Simulation summary

formula, space group, case, functional, remark, result
gas-phase dissociative ionization e⁻ + NbCl5(SMe2) → NbCl4(SMe2)⁺ + Cl + 2 e⁻, -, -, ωB97M-V//ωB97X-D3(BJ), not checked against measurements, thermochemical threshold energy at 0 K 10.13 eV
monoclinic hafnium oxide, "P2_1/c, #14", "lithium–carbon complex (Li_i–C_O), charge 0, spin 1/2, on the O site with 4 Hf at a mean 2.20 Å, about C1 symmetry, nucleus: O with 3 Hf at 2.07 to 2.17 Å and 1 Li at 2.08 Å, 2.79 Å from the atom with the most spin", HSE06, -, net p spin on the atom (in its PAW sphere) 0.014 electrons
cubic yttrium oxide, "Ia-3, #206", "interstitial helium (He_i) diffusion, path: the lowest for long-range travel, charge 0", r²SCAN, not checked against measurements, migration barrier 0.85 eV; migration volume (positive if pressure raises the barrier) 2.1 Å³; slope of the migration barrier with tensile biaxial strain in the (001) plane (minimum over orientations) -29 meV/%; slope of the migration barrier with tensile biaxial strain in the (001) plane (maximum over orientations) -4 meV/%; slope of the migration barrier with tensile strain under uniaxial stress along [110] (minimum over orientations) -32 meV/%; slope of the migration barrier with tensile strain under uniaxial stress along [110] (maximum over orientations) 8 meV/%
β-Si3N4(10-10) surface with 4.5 NH2 and 4.5 NH groups per nm², -, "etch step (*N)2SiF2 + HF(g) + NH3(g) → (*N)SiF3 + *NH + NH3(g) (HF breaking the Si-N back bond, with NH3 as the proton's relay; once the site has reacted with 1 HF), 1.32 nm² cell", HSE06-D3(BJ)//r2SCAN+rVV10, not checked against measurements; a proton is already shared or passed in the adsorbed state, co-adsorption energy of both molecules before reaction (negative if bound) -1.53 eV
gas-phase ligand exchange between IrCl3 and SiH(CH3)3 to form IrHCl2 and SiCl(CH3)3, -, -, transition-state theory with Eckart tunneling on ωB97M-V//ωB97X-D3(BJ), "not checked against measurements; in ωB97M-V at 300 °C it's limited by collisions, so only an upper bound; overstated, as the saddle lies below the reactants; strong spin-orbit coupling is left out", "log10 of the reaction probability per collision (100 °C, high-pressure limit) 0.0; log10 of the reaction probability per collision (200 °C, high-pressure limit) 0.0; log10 of the reaction probability per collision (300 °C, high-pressure limit) 0.0; log10 of the reaction probability per collision (400 °C, high-pressure limit) 0.0"
zinc blende GaN with Be on 16.7% of the cation sites and Zr on 16.7% of the cation sites, -, "stress-free, one quasi-random Ga32Be8Zr8N48 cell", LDA, not checked against measurements, lattice constant a 4.453 Å
amorphous GaZnO_x (Ga/Zn = 1/5), -, "O atom (bonded to 1 Ga and 3 Zn; 2.89 Å from the defect) at interstitial H (charge -1; as H on metal; nearest metals Zn at 1.6 Å, Zn at 1.6 Å, Zn at 2.8 Å, Zn at 2.9 Å and Zn at 3.2 Å)", r²SCAN, "not checked against measurements; a learned potential made the glass; usually not the lowest form at this charge; includes a lasting rearrangement of the glass; without the cell's charged background, about 0.2 eV higher per unit of positive charge; with the core hole its sign may differ", initial-state O 1s binding-energy shift (relative to its element's mean in the defect-free film) 0.67 eV; initial-state O 1s binding-energy shift (relative to the same atom without the defect) 0.27 eV
ring-opening reaction of cyclo[C(O)CCHCHCHCCHCH]* to adsorbed CHCHCCHCHCHCCO over Rh(100), -, -, rev-vdW-DF2, this method missed its lab check, activation barrier from the adsorbed reactant 0.80 eV
near-interface H interstitial in Si2N2O/Si(001), -, "1.0 Å into the Si from interface 1, bonded to 1 Si at charge +1, bonded to 1 Si at charge -1", TASK, one site in one model; one charge is only metastable; includes a wider rearrangement of the stack; its depth differs with its charge; the same calculation in HSE06 missed its lab check, transition level above valence band of Si (+1/-1) 1.69 eV
"1T-TiS2 monolayer, free-standing, with adjacent upper-face and lower-face S vacancies at minimum separation and one Zr atom", -, at the transition state for passing through, r2SCAN+rVV10, -, distance from the sheet's mid-plane 0.93 Å; Bader charge of Zr 1.78 e; shortest Zr-S distance 2.43 Å; shortest Zr-Ti distance 2.68 Å; deformation energy of the sheet 3.26 eV
amorphous InGaZnO4 surface with 6.9 OH groups per nm², -, "band of the rock of CH3 bonded to Sn (the lower in wavenumber of 2 such; 3 modes per cell) at the reacting site before the step O-SnMe3* + H2O → O-SnMe2(OH)* + CH4 (earlier: SnMe4 binds at O-H and loses Me as CH4), 1.2 nm² cell", PBEsol, "such values missed their lab check in r2SCAN+rVV10; one small patch, and a learned potential made the glass", harmonic wavenumber (intensity-weighted mean) 701 cm-1
"thermal ALD of Ru on Ru(0001) from Ru(dmbd)(CO)3, then O3", -, "doses: 10 Pa for 2 s then 100 Pa for 10 s, with 5 s purges, dmbd: 2,3-dimethylbutadiene", a mean-field microkinetic model on rev-vdW-DF2 (worse than guessing on published processes), "this model missed its lab check; the model has no sink for the precursor's carbon, so any that stays limits growth; no growth of Ru, with solid RuO2 favoured; that may be false, as this functional puts deposition too far uphill; a gap in growth may be false, as a full layer can jam in the model", net Ru growth per cycle (200 °C) 0.00 atoms/nm²
hydroxyl-terminated hexagonal La2O3(0001) with a surface OH density of 10.0 nm⁻², -, "surface O atom (bonded to 2 La, and to Ta of the adsorbate; level with the adsorbate-free surface's top heavy atom) beside the adsorbed product of the step O-H* + O-Ta(NMe2)4* → (O)2Ta(NMe2)3* + HNMe2 (earlier: Ta(NMe2)5 binds at O-H and loses NMe2 as HNMe2), coverage 0.83 per nm²", r2SCAN ΔSCF on r2SCAN+rVV10 geometries, "its lab check passed, but had no case like this; one of several forms of this termination; the surface is metastable, as it has a lower form; the substrate's O line converged slowly; the product may have lower forms; a little less sure, as it converged slowly", core-level O 1s binding-energy shift (relative to the substrate's own line) 0.62 eV; final-state (screening) part of the O 1s shift (relative to the substrate's own line) 0.16 eV
bilayer of H-WSeTe (Se-W-Te from the bottom) sliding from AbA BaB to AbA CbC stacking, -, "sites lettered from the bottom, anions in capitals", HSE06-D3(BJ) on r2SCAN+rVV10 geometries, not checked against measurements, change in the electrostatic potential step (vacuum above minus below) -36.6 mV; switchable 2D polarization (half the magnitude of the change in the vertical dipole per area) 0.162 pC/m
an N vacancy with added O near the interface of Si3N4 on Si(001), -, 0.3 Å into the amorphous Si3N4 from interface 1, r²SCAN, one site in one model; one charge is only metastable; the glass itself may hold the carrier; the defect moves or rebonds away from this site; includes a wider rearrangement of the stack; its depth differs with its charge; the same calculation in HSE06 missed its lab check, transition level above valence band of Si (+1/0) 1.36 eV
"GaN(0001), with NH2 on three in four of the top Ga atoms and NH3 on the rest, after replacing 5.7 NH2 per nm² by Br", -, 1.05 nm² cell, r2SCAN+rVV10, "a rebuilt layer, which a real surface needn't reach; from a provisional projection; the polar slab has an unscreened field", mean ICOHP of the intact back bonds to N before the modification (surface Ga bonded to 1 Br of the added atoms) -5.69 eV; mean ICOHP of the intact back bonds to N after the modification (surface Ga bonded to 1 Br of the added atoms) -5.70 eV